Computed values

Crystal & Space group & Functional & Result \\
\hline
Ba-Zn-Sn compound Ba$_2$ZnSn$_3$ & Pmm2, orthorhombic & DFT-r2SCAN & orbital-resolved DOS at E$_F$ for Ba 5d (eV⁻¹ per Ba atom) 0.61; orbital-resolved DOS at E$_F$ for Zn 3d (eV⁻¹ per Zn atom) 0.007; orbital-resolved DOS at E$_F$ for Sn 5s (eV⁻¹ per Sn atom) 0.063; orbital-resolved DOS at E$_F$ for Sn 5p (eV⁻¹ per Sn atom) 0.27 \\
La-Mg-Al compound La$_3$MgAl$_2$ & P$\bar{3}$m1, trigonal & DFT-r2SCAN & orbital-resolved DOS at E$_F$ for La 5d (eV⁻¹ per La atom) 0.74; orbital-resolved DOS at E$_F$ for La 4f (eV⁻¹ per La atom) 0.084; orbital-resolved DOS at E$_F$ for Al 3p (eV⁻¹ per Al atom) 0.31 \\
silver titanium sulfide AgTi$_4$S$_8$ & C2/m, monoclinic & DFT-r2SCAN & orbital-resolved DOS at E$_F$ for Ag 4d (eV⁻¹ per Ag atom) 0.082; orbital-resolved DOS at E$_F$ for Ti 3d (eV⁻¹ per Ti atom) 1.08; orbital-resolved DOS at E$_F$ for S 3p (eV⁻¹ per S atom) 0.11 \\
Mn-Fe-Rh compound MnFe$_5$Rh$_6$ & Cmmm, orthorhombic & DFT-r2SCAN & orbital-resolved DOS at E$_F$ for Mn 3d (eV⁻¹ per Mn atom) 0.18; orbital-resolved DOS at E$_F$ for Fe 3d (eV⁻¹ per Fe atom) 0.94; orbital-resolved DOS at E$_F$ for Rh 4d (eV⁻¹ per Rh atom) 0.19 \\
LaFe$_2$SiN & Cmcm, orthorhombic & DFT-r2SCAN & orbital-resolved DOS at E$_F$ for La 5d (eV⁻¹ per La atom) 0.038; orbital-resolved DOS at E$_F$ for La 4f (eV⁻¹ per La atom) 0.011; orbital-resolved DOS at E$_F$ for Fe 3d (eV⁻¹ per Fe atom) 0.15; orbital-resolved DOS at E$_F$ for Si 3p (eV⁻¹ per Si atom) 0.025; orbital-resolved DOS at E$_F$ for N 2p (eV⁻¹ per N atom) 0.027 \\
Nb$_4$ZnC$_2$Sb & P$\bar{6}$m2, hexagonal & DFT-r2SCAN & orbital-resolved DOS at E$_F$ for Nb 4d (eV⁻¹ per Nb atom) 0.68; orbital-resolved DOS at E$_F$ for Zn 3d (eV⁻¹ per Zn atom) 0.023; orbital-resolved DOS at E$_F$ for C 2p (eV⁻¹ per C atom) 0.077; orbital-resolved DOS at E$_F$ for Sb 5s (eV⁻¹ per Sb atom) 0.032; orbital-resolved DOS at E$_F$ for Sb 5p (eV⁻¹ per Sb atom) 0.10 \\
trigonal SmLi$_{3}$Sb$_{2}$ & P-3m1, #164 & DFT-r2SCAN & orbital-resolved DOS at E$_F$ for Sm 5d (eV⁻¹ per Sm atom) 0.063; orbital-resolved DOS at E$_F$ for Sb 5s (eV⁻¹ per Sb atom) 0.00; orbital-resolved DOS at E$_F$ for Sb 5p (eV⁻¹ per Sb atom) 0.011 \\
La-Ni-In compound La$_4$NiIn & P2$_1$/m, monoclinic & DFT-r2SCAN & orbital-resolved DOS at E$_F$ for La 5d (eV⁻¹ per La atom) 0.87; orbital-resolved DOS at E$_F$ for La 4f (eV⁻¹ per La atom) 0.090; orbital-resolved DOS at E$_F$ for Ni 3d (eV⁻¹ per Ni atom) 0.25; orbital-resolved DOS at E$_F$ for In 5s (eV⁻¹ per In atom) 0.032; orbital-resolved DOS at E$_F$ for In 5p (eV⁻¹ per In atom) 0.55 \\